| Crystal | Symmetry | Case | Functional | Result |
|---|---|---|---|---|
| BiCdS2Br | C2/m, #12 | Fe substitutional on Cd (Fe_Cd), Wyckoff position 2a (0, 0, 0) | DD-RSH-CAM | (+1/+4) transition level above the valence band 0.32 eV; (+1/+4) transition level below the conduction band 2.54 eV; (0/+1) donor level above the valence band 1.01 eV; (0/+1) donor level below the conduction band 1.85 eV |
| Ba2BiCu2S5 | C2/m, #12 | (001) surface, outermost layer Ba, subsurface CuS | DFT (r2SCAN) | vacuum work function 3.8 eV |